DFT results

CrGe₃Te₅ (P3m1, No. 156) was studied in r2SCAN+rVV10, where its atomic volume equals 27.1 Å³/atom.
TiWN2 (Pnma) was studied in DFT-r2SCAN, where its mass density equals 11.13 g/cm^3, its formation energy with respect to competing phases equals 106 meV/atom, its atomization energy per atom equals 6.66 eV/atom and its density of states at the Fermi energy equals 0.15 per eV per atom.
Within r2SCAN+rVV10, Na2GeSe3 (P21/c) is found to have a smallest vertical gap to the next band up among states near the conduction band edge of 0.25 eV, a minimum directional electron effective mass of 0.35 m_e, an electron effective mass in the heaviest direction of 0.60 m_e, an energy separation between the CBM and the opposite-spin conduction band edge of 0.00 eV, an energy of the next band above the CBM at the same k-point, relative to the CBM of 0.40 eV and a minimum energy spacing between the highest and second-highest valence bands near the band edge of 0.09 eV.
Within r2SCAN+rVV10, BiSr₄LiTe₃ (Pbcm, No. 57) is found to have a formation energy from the elements of -1.66 eV/atom.
Within DFT-PBEsol, V_Cu× in CuLiO (I4/mmm, No. 139) is found to have a net magnetic moment of the vacancy supercell relative to the pristine supercell of 0.00 Bohr magnetons.
SnTeO4F2 (Pbcn) was studied in r2SCAN+rVV10, where its total magnetic moment per atom equals 0.00 μB per atom.
Within r2SCAN+rVV10, SnPt₂Hf₂Ge (R3m, No. 160) is found to have a compression modulus of 162 GPa.
A (110) slab of V₅Cr₂Al₅O₁₈ (P1̄, No. 2) was studied in DFT-r2SCAN, where its surface energy per unit area equals 1.57 J m⁻².
Nb₂CsO₅ (Pnma, No. 62) was studied in DFT-r2SCAN, where its formation energy from the elements equals -2.74 eV/atom.
Within DFT-r2SCAN, GaBe₂Ge₂N₅ (C222₁, No. 20) is found to have an atomic volume of 9.6 Å³/atom.
Zn₂GeSiAs₄ (I4̄, No. 82) was studied in DFT-HSE06, where its calculated band-gap energy equals 1.44 eV.
PtMg₂O₄ (I4̄2d, No. 122) was studied in DFT-r2SCAN, where its total magnetic moment per atom equals 0.00 μB per atom.